Simulation summary

According to r2SCAN+rVV10, a shorted Hf0.5Zr0.5O2 FeCAP (Pca21 phase, (001) orientation) with RuAl(110) on both sides (8 cation planes thick, ordered alloy, CsCl-type RuAl strained to fit the film, abrupt single-domain model, polarization counted from cubic fluorite, with 1/2 O removed and 1/2 F added for each outermost cation at its top interface, polarized away from the top interface, at the interface that the polarization points away from) (remark: not checked against measurements) has a number of contacts from film O to electrode Ru, normalized by interface area of 5.0 per nm², a d_min(O_film–Ru_electrode) of 2.05 Å, an avg. contact length, film O to electrode Ru of 2.27 Å, a number of contacts from film F to electrode Ru, normalized by interface area of 1.3 per nm², a d_min(F_film–Ru_electrode) of 2.35 Å and an avg. contact length, film F to electrode Ru of 2.35 Å.

At the r2SCAN+rVV10 level, a ferroelectric Pca2_1 ZrO2(111) film sandwiched between Ru(0001) electrodes under short-circuit conditions (6 cation planes thick, hcp Ru strained to fit the film, abrupt single-domain model, polarization counted from cubic fluorite, with 1/2 O added for each outermost cation at its top interface, polarized toward the top interface, at the interface that the polarization points away from) (remark: not checked against measurements) shows a number of contacts from film O to electrode Ru, normalized by interface area of 10.9 per nm², a d_min(O_film–Ru_electrode) of 1.97 Å, an avg. contact length, film O to electrode Ru of 2.17 Å, a number of contacts from film Zr to electrode Ru, normalized by interface area of 30.6 per nm², a d_min(Zr_film–Ru_electrode) of 2.98 Å and an avg. contact length, film Zr to electrode Ru of 3.42 Å.